Computed values

PBE+D3(BJ) predicts that CuPt-ordered InSb0.5As0.5 (R3m) (remark: doubtful: it includes the strain energy of another functional's geometry) has a formation energy per atom of -0.09 eV/atom.
MACE-MPA-0 (machine-learned potential) predicts that MnFeGe4 (I422) has a formation energy per atom of -0.04 eV/atom.
PET-OMAD-S (machine-learned potential) predicts that W2HfSnS8 (C2/m) has a formation energy per atom of -0.75 eV/atom.
DFT-LDA predicts that Ga2B2N2SbAs (Pm) (remark: doubtful: it includes the strain energy of another functional's geometry) has a formation energy per atom of -0.19 eV/atom.